Computed values

Within r2SCAN, ScMgMo (space group P4/nmm) is found to have a modulus of rigidity of 47 GPa and an E of 117 GPa.

Within r2SCAN, Y4ZrN5 (space group C2/m) is found to have a modulus of rigidity of 139 GPa and an E of 334 GPa.

Pd5ZnS (space group P4/mmm) was studied in r2SCAN, where its modulus of rigidity equals 51 GPa and its E equals 138 GPa.

Within r2SCAN, Fe5Ge2 (space group C2/m) is found to have a modulus of rigidity of 55 GPa and an E of 147 GPa.

Within r2SCAN, Sr2CaO3 (space group Fddd) is found to have a modulus of rigidity of 65 GPa and an E of 159 GPa.

Within r2SCAN, CaHf4Se8 (space group R-3m) is found to have a modulus of rigidity of 29 GPa and an E of 71 GPa.

Within r2SCAN, Zr3Al2O (space group P4132) is found to have a modulus of rigidity of 92 GPa and an E of 227 GPa.

Within r2SCAN, Cu2BeSiS4 (space group I-42m) is found to have a modulus of rigidity of 45 GPa and an E of 117 GPa.

Within r2SCAN, LiHfON (space group P4/mmm) is found to have a modulus of rigidity of 164 GPa and an E of 393 GPa.

Pd4Si (space group Cmmm) was studied in r2SCAN, where its modulus of rigidity equals 57 GPa and its E equals 154 GPa. Measurements on Pd4Si (amorphous) find a shear modulus of 35.5 GPa (293 K) and a Young's modulus of 88 GPa.

Within r2SCAN+rVV10, Mo3S3Br (space group R-3) is found to have a modulus of rigidity of 28 GPa and an E of 72 GPa.

PrBi2O4Br (space group P4/mmm) was studied in r2SCAN+rVV10, where its modulus of rigidity equals 40 GPa and its E equals 102 GPa.

Within r2SCAN, CaPtZn2 (space group Pnma) is found to have a modulus of rigidity of 23 GPa and an E of 64 GPa.

Within r2SCAN+rVV10, Zn4TeSe3 (space group P-43m) is found to have a modulus of rigidity of 28 GPa and an E of 74 GPa.

Within r2SCAN+rVV10, walstromite (BaCa2Si3O9) is found to have a modulus of rigidity of 46 GPa and an E of 117 GPa.

Within r2SCAN+rVV10, Ba4Ge2Te5Se3 (space group P1) is found to have a modulus of rigidity of 14 GPa and an E of 35 GPa.